Computed values

crystal & space group & functional & formation enthalpy [eV per atom] \\
\hline
HgGeTe & Imm2, orthorhombic & r2SCAN+rVV10 & -0.02 \\